Computed values

| Compound | Case | Theory | Remark | Result |
|---|---|---|---|---|
| bare (10-10) face of ruthenium | reaction MoCl5 → MoCl4* + Cl*, in-plane cell area 0.92 nm² | optB88-vdW//r2SCAN+rVV10 | not checked against measurements; its electronic state is in doubt; r2SCAN+rVV10's magnetism here may be an artefact | energy of the adsorbed products relative to the separated reactants -7.40 eV |
| amorphous HfO2 with 6.7 OH per nm² | reaction O-H* + Hf(OiPr)4 → O-Hf(OiPr)3* + iPrOH (Hf(OiPr)4 = tetraisopropoxohafnium) at a full inhibitor layer of (dimethylamino)trimethylsilane (bound by SiMe3(NMe2) + H* → SiC3H9* + C2H7N; 2.5 per nm²), 1.19 nm² cell, gas at 10 Pa | transition-state theory on rev-vdW-DF2//r2SCAN+rVV10 | not checked against measurements; a surface atom is drawn up, over an unknown barrier; from a constrained structure, not a true saddle; one patch of a glass that a learned potential made; the top may be a constrained point on the way into the layer; with estimated vibrations | log10(k_−1/s⁻¹) for the reverse step at 250 °C 10.8; log10 of the reaction probability at 250 °C -12.2 |
| TiN(100) (clean surface) | reaction MoCl5 → MoCl5* (between the inhibitors) at a full inhibitor layer of benzenethiol (bound by PhSH → C6H5S* + ½ H2; 2.8 per nm²), in-plane cell area 1.78 nm² | r2SCAN+rVV10 | not checked against measurements; a lower path may exist; the inhibitors move aside, over an unknown barrier; the top may be a constrained point on the way into the layer | ΔE‡ relative to the separated reactants -0.83 eV; transition-state energy relative to the adsorbed state 2.31 eV |
| bare (110) face of tungsten | reaction Hf(NMe2)4 → Hf(NMe2)3* + NMe2* (Hf(NMe2)4 = tetrakis(dimethylamido)hafnium) at a full inhibitor layer of hexanethiol (bound by HexSH → C6H13S* + ½ H2; 6.1 per nm²), 1.48 nm² supercell, gas pressure 10 Pa | transition-state theory on r2SCAN+rVV10 | not checked against measurements; from a constrained structure, not a true saddle; the inhibitors move aside, over an unknown barrier; with estimated vibrations | log10 k_fwd (k_fwd in s⁻¹, adsorbed reactant) at 250 °C -112.5 |
| bare Cu(111) | reaction [C3H2N2]H* + HfCl4 → [C3H2N2]HfCl3* + HCl at a full inhibitor layer of imidazole (bound by imidazole → C3H3N2* + ½ H2; 6.1 per nm²), less one molecule per cell,, 1.48 nm² cell | r2SCAN+rVV10 | not checked against measurements | ΔE‡ relative to the separated reactants 0.79 eV; transition-state energy relative to the adsorbed state 1.66 eV; ΔE_rxn (separated reactants → separated products) 1.01 eV |
| α-cristobalite SiO2(101) with 4.9 Q³ silanols per nm² | reaction O-H* + Hf(MeCp)2Me(OMe) → O-Hf(MeCp)2(OMe)* + CH4 (Hf(MeCp)2Me(OMe) = methoxo(methyl)bis(methylcyclopentadienyl)hafnium), in-plane cell area 1.63 nm² | optB88-vdW//r2SCAN+rVV10 | not checked against measurements | ΔE_rxn (separated reactants → separated products) -2.60 eV |
| amorphous Si3N4 with 4.3 NH2 and 4.3 NH per nm², carrying the product of CoCp(CO)2 → Co(C5H5)(CO)* + CO | reaction Co(C5H5)(CO)* + H2 → CoH(CO)* + CpH, in-plane cell area 1.16 nm² | r2SCAN+rVV10 | not checked against measurements; a spin crossing wasn't calculated; its edge-sharing tetrahedra may be unusually reactive; one patch of a glass that a learned potential made; the precursor's own reaction is doubtful; the reference surface relaxed to a lower form; the slab has a lower form | ΔE‡ relative to the separated reactants 1.18 eV |
| bare Co(0001) | dicobalt hexacarbonyl tert-butylacetylene adsorbed, 1.47 nm² cell | optB88-vdW//r2SCAN+rVV10 | not checked against measurements | energy of molecular adsorption, with negative values meaning bound -4.00 eV |
| a-InGaZnO4 (6.9 OH/nm²) | reaction Mo(PhEt)2 → Mo(PhEt)* + PhEt (Mo(PhEt)2 = bis(ethylbenzene)molybdenum), 1.16 nm² supercell, gas pressure 10 Pa | transition-state theory on r2SCAN+rVV10 | this method missed its lab check on sticking probabilities; a lower path may exist; an electron probably moves on adsorption; crowded by its periodic images; one patch of a glass that a learned potential made; the slab has a lower form | log₁₀ of the net reaction rate per surface site (s⁻¹) at 150 °C, side reactions ignored -4.6; log₁₀ of the net reaction rate per surface site (s⁻¹) at 250 °C, side reactions ignored -3.4; log₁₀ of the net reaction rate per surface site (s⁻¹) at 350 °C, side reactions ignored -3.0; log₁₀ of the net reaction rate per surface site (s⁻¹) at 450 °C, side reactions ignored -2.7 |
| disordered RuO2 layer on Ru(0001), with 3.8 OH per nm² (a model of ruthenium's native oxide) | reaction O-H* + HfCpCl3 → O-Hf(C5H5)Cl2* + HCl (HfCpCl3 = trichloro(cyclopentadienyl)hafnium), in-plane cell area 1.57 nm² | rev-vdW-DF2//r2SCAN+rVV10 | not checked against measurements; its electronic state is in doubt; one patch of a glass that a learned potential made; other bonds change too | ΔE_rxn (separated reactants → separated products) -0.11 eV |
| wurtzite CoO(0001) with 5.7 bridging OH per nm² (a model of cobalt's native oxide) | reaction RuCpEt(CO)2 → C9H9O2Ru* + H* (by C-H scission; RuCpEt(CO)2 = dicarbonyl(cyclopentadienyl)(ethyl)ruthenium), 1.40 nm² cell | r2SCAN+rVV10 | not checked against measurements | energy of the adsorbed products relative to the separated reactants -0.61 eV |
| a-WO3 surface (4.1 OH nm⁻²) representing the native oxide of tungsten | tricarbonyl(trimethylenemethane)ruthenium adsorbed on a full inhibitor layer of 3-hexyne (bound by hexyne + H* → C6H11*; 2.7 per nm²), in-plane cell area 1.46 nm² | transition-state theory on r2SCAN+rVV10 | not checked against measurements; one patch of a glass that a learned potential made; with estimated vibrations | Arrhenius activation energy Ea,des for desorption of the intact molecule, T = 250 °C 0.58 eV; log10 of the desorption prefactor of the molecularly adsorbed species in s⁻¹ at 250 °C 17.6; log10[k_des,mol (s⁻¹)] at 150 °C 10.6; log10[k_des,mol (s⁻¹)] at 250 °C 12.0; log10[k_des,mol (s⁻¹)] at 350 °C 12.8 |
| bare (110) face of molybdenum | reaction CH3O3S* + H2 → MeSO3H + H* at a full inhibitor layer of methanesulfonic acid (bound by MeSO3H → CH3SO3* + ½ H2; 5.9 per nm²), in-plane cell area 1.54 nm² | RPBE//r2SCAN+rVV10 | r2SCAN+rVV10 missed its lab check on layers' densities and losses | energy of the adsorbed products relative to the separated reactants 0.08 eV; ΔE_rxn (separated reactants → separated products) -0.18 eV; energy required to desorb the gaseous product -0.25 eV |
| (NH2 + H)/Si(100)-(2×1) (1 NH2 and 1 H per dimer, all NH2 on the same side of the row) | reaction N-H* + Hf(NEtMe)4 → N-Hf(NEtMe)3* + HNEtMe (Hf(NEtMe)4 = tetrakis(ethylmethylamido)hafnium), 1.18 nm² supercell, gas pressure 10 Pa | transition-state theory on r2SCAN+rVV10 | this method missed its lab check on sticking probabilities; crowded by its periodic images | log₁₀ of the net reaction rate per surface site (s⁻¹) at 150 °C, side reactions ignored 2.8; log₁₀ of the net reaction rate per surface site (s⁻¹) at 250 °C, side reactions ignored 1.3; log₁₀ of the net reaction rate per surface site (s⁻¹) at 350 °C, side reactions ignored 0.3; log₁₀ of the net reaction rate per surface site (s⁻¹) at 450 °C, side reactions ignored -0.4 |
| bare WC(0001), ending in W | reaction C4H12NSi* → CH3* + C3H9NSi* at a full inhibitor layer of (dimethylamino)trimethylsilane (bound by SiMe3(NMe2) → SiC4H12N* + CH3*; 1.1 per nm²), 0.88 nm² cell | optB88-vdW//r2SCAN+rVV10 | r2SCAN+rVV10 missed its lab check on layers' densities and losses; the products may lie far above their lowest places | reaction energy with products adsorbed -0.05 eV |
| amorphous MoO3 with 4.1 OH per nm² (a model of molybdenum's native oxide) | reaction [C2H3O2]* + Ru(EtCp)2 → EtCp* + [C2H3O2]Ru(EtCp)* (Ru(EtCp)2 = bis(ethylcyclopentadienyl)ruthenium) at a full inhibitor layer of acetic acid (bound by AcOH + OH* → C2H3O2* + H2O; 4.1 per nm²), less one molecule per cell,, 1.46 nm² cell | rev-vdW-DF2//r2SCAN+rVV10 | not checked against measurements; a structure isn't fully relaxed; one patch of a glass that a learned potential made; the reference layer relaxed to a lower form | energy of the adsorbed products relative to the separated reactants 1.25 eV |
| 4H-SiC(0001), with one H on each top Si atom | MoF6 adsorbed, 0.98 nm² cell | transition-state theory on optB88-vdW//r2SCAN+rVV10 | not checked against measurements; an electron probably moves on adsorption; on the hexagonally stacked one of this polytype's two terraces | log10[k_des,mol (s⁻¹)] at 150 °C 12.8 |
| a-Al2O3 (7.2 OH/nm²) | reaction O-H* + Hf(OiPr)4 → O-Hf(OiPr)3* + iPrOH (Hf(OiPr)4 = tetraisopropoxohafnium), in-plane cell area 2.22 nm² | optB88-vdW//r2SCAN+rVV10 | r2SCAN+rVV10 missed its lab check on barriers; a lower path may exist; one patch of a glass that a learned potential made; the slab has a lower form | ΔE‡ relative to the separated reactants -2.44 eV |
| bare (111) face of rhodium | reaction Ru(tmm)(CO)3 → C7H5O3Ru* + H* (by C-H scission; Ru(tmm)(CO)3 = tricarbonyl(trimethylenemethane)ruthenium) at a full inhibitor layer of aniline (bound by aniline → C6H6N* + ½ H2; 3.0 per nm²), less one molecule per cell,, 0.99 nm² supercell, gas pressure 10 Pa | transition-state theory on optB88-vdW//r2SCAN+rVV10 | not checked against measurements; assumes that the H is carried off; its electronic state is in doubt; r2SCAN+rVV10's magnetism here may be an artefact; with estimated vibrations | log₁₀ of the net reaction rate per surface site (s⁻¹) at 150 °C, side reactions ignored -1.0; log₁₀ of the net reaction rate per surface site (s⁻¹) at 250 °C, side reactions ignored -1.3; log₁₀ of the net reaction rate per surface site (s⁻¹) at 350 °C, side reactions ignored -1.4 |
| bare Pt(111) | reaction MoO2(acac)2 → MoO2(acac)* + acac* (MoO2(acac)2 = bis(acetylacetonato)dioxomolybdenum), 1.67 nm² cell | optB88-vdW//r2SCAN+rVV10 | r2SCAN+rVV10 missed its lab check on barriers; a lower path may exist; a structure isn't fully relaxed; the saddle covers only part of the step | transition-state energy relative to the adsorbed state 1.40 eV |